Simulation summary

Within PET-OMat-S (machine-learned potential), a neutral Y vacancy in YPtZnAl2 (I4mm) (25-atom cell, from the pure elements) is found to have a formation energy of 3.55 eV.
A neutral interstitial C atom (C_i) in tetragonal Ti4CuSe8 (I-4m2) (26-atom supercell, elemental reference states) was studied in PBEsol, where its formation energy equals 2.54 eV.
A neutral Zr monovacancy (V_Zr) (8-fold site) in tetragonal ScZr3Sn2 (P-4m2) (24-atom supercell, elemental reference states) was studied in HSE06 (remark: doubtful: it includes the strain energy of another functional's geometry), where its formation energy equals 0.99 eV.
Neutral interstitial Ge (Ge_i) in trigonal La3AgAl3Ge2 (P31m) (27-atom supercell, elemental reference states) was studied in LDA (remark: doubtful: it includes the strain energy of another functional's geometry), where its formation energy equals -0.02 eV.
Within r²SCAN+SOC, neutral antisite Cu on the Al sublattice (Cu_Al) in tetragonal Pt3CuAl2 (P4/mmm) (24-atom supercell, elemental reference states) is found to have a formation energy of 1.08 eV.
Within PBEsol, a neutral La monovacancy (V_La) in rhombohedral Ca4La (R-3m) (Ca-rich limit, 35-atom supercell) is found to have a formation energy of 1.39 eV.
Within SOGGA11, neutral antisite Al on the C sublattice (Al_C) (site 1 of 3) in rhombohedral HfTi5AlC3 (R3m) (40-atom supercell, elemental reference states) (remark: doubtful: it includes the strain energy of another functional's geometry) is found to have a formation energy of 6.33 eV.
Within HSE06, neutral interstitial Ga (Ga_i) in orthorhombic InGaB2P4 (Amm2) (32-atom supercell, elemental reference states) (remark: doubtful: it includes the strain energy of another functional's geometry) is found to have a formation energy of 3.35 eV.